We ran r2SCAN meta-GGA on Au<sub>4</sub>Sn<sub>2</sub>Bi<sub>3</sub> (110) [No. 12] (slab thickness = 7.9 Å) and found that its work function is 4.34 eV.